clean Cu(111), surface Cu atom (bonded to H and 9 Cu, and to Si of the adsorbate; 0.1 Å above the adsorbate-free surface's top heavy atom) beside reacted SiH3(OH) (split into H3OSi (on Cu) and H (on Cu)), coverage 1.14 × 10¹⁴ cm⁻² by RPBE ΔSCF on r2SCAN+rVV10 geometries (remark: its lab check passed, but had no case like this; other products may be lower) → Cu 2p3/2 core-level binding energy relative to E$_{F}$ (calibrated against one experimental peak) 933.00 eV, Cu 2p3/2 binding energy shift relative to the substrate peak 0.19 eV